First-principles data

| Formula | Space group | System | Theory | Remark | Result |
|---|---|---|---|---|---|
| HZO (HfZrO4) | P-1 | substitutional bismuth on the hafnium site, ordered phase of the alloy | HSE06 hybrid DFT | this method missed its lab check | highest stable charge 1 e; lowest stable charge -1 e |
| 3R-molybdenum disulfide | R3m | hydrogen in an interstitial position | DD-RSH-CAM | a lower state may be missing; not checked against measurements | highest stable charge 1 e; lowest stable charge -1 e |
| polar orthorhombic zirconia | - | argon in an interstitial position | r²SCAN with HSE06 band edges | the carriers may be the host's own; a lower state may be missing; a charge may not be stable | highest stable charge 4 e |
| alpha-beryllium oxide | - | substitutional yttrium on the beryllium site | r²SCAN with HSE06 band edges | the carriers may be the host's own; this method missed its lab check | highest stable charge 1 e |
| CuAu-ordered GaAlAs2 | - | substitutional tungsten on the aluminum site, ordered phase of the alloy | HSE06 hybrid DFT | - | highest stable charge 1 e; lowest stable charge -1 e |
| 1T-hafnium disulfide | - | substitutional indium on the hafnium site | r²SCAN+rVV10 with HSE06 band edges | a further charge may be stable; this method missed its lab check | highest stable charge 0.00 e; lowest stable charge -1 e |
| ferroelectric lithium tantalate | - | substitutional indium on the lithium site | r²SCAN with HSE06 band edges | a further charge may be stable | highest stable charge 2 e; lowest stable charge 0.00 e |
| zincblende GeSi | - | substitutional hafnium on the silicon site | r²SCAN with HSE06 band edges | a charge may not be stable | highest stable charge 1 e; lowest stable charge 0.00 e |
| indium antimonide (InSb) | - | substitutional germanium on the indium site | r²SCAN+rVV10 with HSE06 band edges | this method missed its lab check | highest stable charge 1 e; lowest stable charge 0.00 e |
| monoclinic gallium oxide | - | substitutional iridium on the gallium site, Wyckoff letter i, multiplicity 4, bonded to 6 O, mean bond length 2.00 Å | DD-RSH-CAM | the carriers may be the host's own; a charge may not be stable | highest stable charge 3 e |
| cubic boron arsenide | - | substitutional nickel on the boron site | HSE06 hybrid DFT | this method missed its lab check | highest stable charge 1 e |
| 4H-silicon carbide | - | substitutional tin on the carbon site, at the 2b Wyckoff position with 4 Si nearest neighbours, average distance 1.88 Å | HSE06 hybrid DFT | a charge may not be stable | highest stable charge 3 e |
| GeSi3 | P-4m2 | interstitial H, an ordered alloy | HSE06 hybrid DFT | a lower state may be missing; this method missed its lab check | highest stable charge 1 e; lowest stable charge -1 e |
| h-boron nitride | P63/mmc | substitutional bismuth on the boron site | DD-RSH-CAM | - | highest stable charge 1 e; lowest stable charge -2 e |